{"compound": "MgSrBaB2S6", "space_group": "Cm", "method": "HSE06", "remark": "doubtful: it includes the strain energy of another functional's geometry", "energy of mixing from Ba2MgB2S6 and Sr2MgB2S6 in the C2/m structure [meV/atom]": 2.510}